compound; symmetry; case; theory; result
Be₂GeSiP₄; I-4; silicon vacancy defect; HSE; "(+2/+1) thermodynamic transition level above the valence band edge 0.17 eV; (+2/+1) thermodynamic transition level below the conduction band edge 1.41 eV; (+1/0) thermodynamic transition level above the valence band edge 0.52 eV; (+1/0) thermodynamic transition level below the conduction band edge 1.06 eV"
ordered Mg₀.₇₅Zn₀.₂₅O; Cmmm; aluminum substitutional on magnesium, Wyckoff position 2a (0, 0, 0); r2SCAN with HSE06 band edges; "(+1/0) thermodynamic transition level above the valence band edge 5.26 eV; (+1/0) thermodynamic transition level below the conduction band edge 0.03 eV"